Q: What does HSE06 give for Ca$_{5}$Sn$_{3}$Sr (P3m1)?
A: The computed E$_{g}$ is 0.96 eV.

Q: What does r2SCAN+rVV10 give for Ca(OH)$_{2}$·H$_{2}$O (C2/m)?
A: The computed E$_{g}$ is 4.97 eV.

Task: estimate the r2SCAN+rVV10 result for CsHf$_{2}$LuO$_{6}$ (P$\bar{3}$1m).
Answer: mass density 6.47 g cm⁻³, formation energy ΔE$_{cp}$ relative to the most competing phases 120 meV per atom and cohesion energy 7.02 eV/atom

Task: estimate the r2SCAN result for InNa$_{2}$S$_{4}$Sb (P2/m).
Answer: formation enthalpy -0.92 eV/atom